Calculated properties

Formula, Symmetry, System, Method, Result
AlP, F-43m, "Zn on Al's site at the Al core of the 30° Shockley partial, Burgers vector 1/6⟨112⟩, line along ⟨110⟩, glide plane (111), core structure: glide set, with its core atoms paired along the line, one defect per 15.5 Å of line", DFT-r2SCAN, "nearest-neighbor distance of Zn in bulk, q = -1 2.37 Å; Löwdin partial charge of Zn in the bulk for the -1 charge state 1.29 e"
gallium antimonide GaSb, F-43m, "zinc on the gallium sublattice at the Ga-core 90° Shockley partial dislocation, Burgers vector 1/6⟨112⟩, line along ⟨110⟩, glide plane (111), core structure: glide set, with the double-period reconstruction, one defect per 17.3 Å of line", DFT-r2SCAN, "distance between Zn and its closest neighboring atom at the core, charge -1 2.65 Å; Löwdin atomic charge of Zn at the dislocation core (defect charge state -1) 1.15 e; distance from the dislocation core center to the most stable site, q = -1 3.3 Å; excess Voronoi volume of its most stable site in the clean dislocation core, for charge state -1 6.4 %"
Si, Fd-3m, "interstitial Zn in the core of the full 60° dislocation, Burgers vector 1/2⟨110⟩, line along ⟨110⟩, glide plane (111), core structure: glide set, with a 5/7 ring and its core atoms paired along the line, one defect per 15.4 Å of line", DFT-r2SCAN, "nearest-neighbor distance of Zn in bulk, q = +1 2.46 Å; Löwdin partial charge of Zn in the bulk for the +1 charge state 1.24 e; local magnetic moment of Zn in the bulk host, charge state +1 (Hirshfeld partitioning) 0.15 μB"
Ta, Im-3m, "Zn on Ta's site at the ⟨100⟩ edge dislocation, Burgers vector ⟨100⟩, line along ⟨011⟩, glide plane (011), one defect per 9.3 Å of line", DFT-PBEsol, "Zn nearest-neighbour distance at the dislocation core 2.63 Å; Löwdin charge on Zn at the dislocation core 1.15 e; distance of the lowest-energy site from the dislocation core centre 1.3 Å; excess Voronoi volume of the lowest-energy site, evaluated in the undecorated dislocation core -9.6 %"